DFT results

We ran PBEsol on orthorhombic perovskite barium titanium oxide (+1.2% biaxial strain parallel to (001)) and found that its mean electron effective mass is 0.76 m_e. In experiments on BaTiO3 (P4mm), the electron mass is 6.5 m_e (n-type).

We ran PBE on Al3YLa2O9 (space group Cmmm) (+3% biaxial strain parallel to (001), zero out-of-plane strain) and found that its mean electron effective mass is 0.56 m_e.